DFT results

PET-OMat-S+D3(BJ) (machine-learned potential) gives tetragonal magnesium tantalate(001) [P4_2/mnm, no. 136] (9.2 Å film) a surface energy of 2.21 J/m².
DFT-PBE gives tetragonal ZrMoTe8(100) [P422, no. 89] (19.7 Å film) a surface energy of 0.19 J/m².
PET-OMat-S (machine-learned potential) gives tetragonal TiNbCN(110) [P4/mmm, no. 123] (8.7 Å film) a surface energy of 1.01 J/m².
DFT-PBEsol predicts that the (001) surface of FeAsS [P21/c] (5.3 Å film) (remark: doubtful: it includes the strain energy of another functional's geometry) has a surface energy of 1.15 J/m².
DFT-PBEsol predicts that wurtzite gallium phosphide(11-20) (3.9 Å film) (remark: doubtful: it includes the strain energy of another functional's geometry) has a surface energy of 0.66 J/m². In experiments on GaP (F-43m), the surface energy is 1.5 J/m² (single crystal, (110) face, indentation bend fracture).
DFT-PBE gives rhombohedral Zr2Ta3(0001) [R-3m, no. 166] (4.9 Å film) (remark: doubtful: it includes the strain energy of another functional's geometry) a surface energy of 1.85 J/m².
SevenNet-l3i5 (machine-learned potential) predicts that rhombohedral RhPt(10-10) [R-3m, no. 166] (6.3 Å film) has a surface energy of 1.31 J/m².
DFT-PBE predicts that orthorhombic TaW(010) [Cmmm, no. 65] (18.5 Å film) has a surface energy of 2.73 J/m².
Stillinger-Weber (force field) gives wurtzite mercury sulfide(10-10) (14.7 Å film) a surface energy of 0.57 J/m².
DFT-r2SCAN gives monoclinic ordered AgAl0.5Ga0.5AsI(100) [C2, no. 5] (6.1 Å film) (remark: doubtful: it includes the strain energy of another functional's geometry) a surface energy of 0.32 J/m².
DFT-PBE predicts that delta-hafnium nitride(001) (13.6 Å film) has a surface energy of 1.45 J/m².
DFT-PBEsol predicts that monoclinic ordered Si0.5Ge0.25Sn0.25(010) [Cm, no. 8] (10.3 Å film) has a surface energy of 0.73 J/m².
PET-MAD-S 1.6 (machine-learned potential) gives the (001) surface of Pt2GeSi [P21] (5.4 Å film) (remark: doubtful) a surface energy of 0.78 J/m².
PET-OMAD-S (machine-learned potential) gives monoclinic TaReSi4(110) [C2/m, no. 12] (9.0 Å film) a surface energy of 1.90 J/m².
optB86b-vdW predicts that α-tin monosulfide(010) (8.0 Å film) (remark: doubtful: it includes the strain energy of another functional's geometry) has a surface energy of 0.56 J/m².
DFT-r2SCAN predicts that the (110) surface of MnFe2Co [P4mm] (8.0 Å film) (remark: doubtful: it includes the strain energy of another functional's geometry) has a surface energy of 2.24 J/m².